First-principles data

| Compound | Symmetry | Theory | Result |
|---|---|---|---|
| orthorhombic TiAl4La4SrO15 | #51 | HSE06 hybrid DFT | theoretical bandgap 3.74 eV |
| tetragonal RhNiLaSbAs | #129 | r2SCAN meta-GGA | magnitude of the Sb quadrupole coupling constant 4.99 MHz; Sb NQR frequency ν_NQR (highest line) 1.50 MHz; Vzz(As) -8.87 ×10²¹ V/m²; asymmetry parameter of the electric field gradient at As 0.00; magnitude of the As quadrupole coupling constant 66.7 MHz; As NQR frequency ν_NQR (highest line) 33.4 MHz |
| hexagonal In3FeY3Ge2 | #189 | r2SCAN meta-GGA | g(EF) 0.32 per eV per atom |
| tetragonal Ir2NdSi2 | #129 | r2SCAN meta-GGA | reflectivity for light of wavelength 450 nm 43 %; reflectivity for light of wavelength 550 nm 51 %; reflectivity for light of wavelength 633 nm 52 %; reflectivity for light of wavelength 650 nm 54 % |